DFT results

formula  case  functional  remark  ε(+1/0) − E_VBM, In0.5Ga0.5As [eV]
O_As point defect close to the Al2O3/In0.5Ga0.5As(001) interface, As-terminated on the In0.5Ga0.5As side  IF 1, upper As-terminated (001) In0.5Ga0.5As face against Al2O3, depth 7.3 Å in In0.5Ga0.5As, NN: 2 Ga, 2 In  HISS  one site in one model; one charge is only metastable; the same calculation in HSE06 missed its lab check  1.06